First-principles data

Within r2SCAN+U, Cu2TiTa3O11 [Cc] is found to have a formation energy ΔE_cp relative to the most competing phases of 84 meV per atom.

Within r2SCAN+rVV10, ordered Hg0.25Zn0.75Sb2 [P2_1] is found to have a formation energy ΔE_cp relative to the most competing phases of 37 meV per atom.

CuAgAsP3 [P21/c] was studied in r2SCAN+rVV10, where its formation energy ΔE_cp relative to the most competing phases equals 28 meV per atom.

Within r2SCAN+U, LiNbO3-type TiMgO3 is found to have a formation energy ΔE_cp relative to the most competing phases of 22 meV per atom.

Within DFT-r2SCAN, Pd2SeI2 [P4_12_12] is found to have a formation energy ΔE_cp relative to the most competing phases of 28 meV per atom.

PbMg4GeV2O12 [I2_12_12_1] was studied in DFT-r2SCAN, where its formation energy ΔE_cp relative to the most competing phases equals 40 meV per atom.

Sc2Ti3B10 [P6/mmm] was studied in DFT-r2SCAN, where its formation energy ΔE_cp relative to the most competing phases equals 1 meV per atom and its density of states at the Fermi energy equals 0.23 per eV per atom.

Within DFT-r2SCAN, Ir2Al3 [Immm] is found to have a formation energy ΔE_cp relative to the most competing phases of 51 meV per atom and a density of states at the Fermi energy of 0.23 per eV per atom.

Within DFT-r2SCAN, Hf8AgLaCa2Ba4O24 [Pm] is found to have a formation energy ΔE_cp relative to the most competing phases of 51 meV per atom and an E_coh of 6.96 eV atom⁻¹.

Within r2SCAN+rVV10, V6SiAs [Pm-3] is found to have a formation energy ΔE_cp relative to the most competing phases of -6 meV per atom and a density of states at the Fermi energy of 1.11 per eV per atom.

ScBiO3 [R3c] was studied in DFT-r2SCAN (remark: with spin-orbit coupling), where its formation energy ΔE_cp relative to the most competing phases equals 33 meV per atom.

Within DFT-r2SCAN, Na2KPO4 [Pna2_1] is found to have a formation energy ΔE_cp relative to the most competing phases of -5 meV per atom.

WMo2Tc3Al [P4/mmm] was studied in DFT-r2SCAN, where its formation energy ΔE_cp relative to the most competing phases equals 18 meV per atom, its E_coh equals 6.14 eV atom⁻¹ and its density of states at the Fermi energy equals 0.39 per eV per atom.

Within r2SCAN+rVV10, In2PdIr [P4/mmm] is found to have a formation energy ΔE_cp relative to the most competing phases of 40 meV per atom, an E_coh of 4.69 eV atom⁻¹ and a density of states at the Fermi energy of 0.38 per eV per atom.

Within DFT-r2SCAN, TaAu2CuTe4 [P-42m] is found to have a formation energy ΔE_cp relative to the most competing phases of -4 meV per atom.

Within DFT-r2SCAN, LiNaKP7 [P2_12_12_1] is found to have a formation energy ΔE_cp relative to the most competing phases of 16 meV per atom.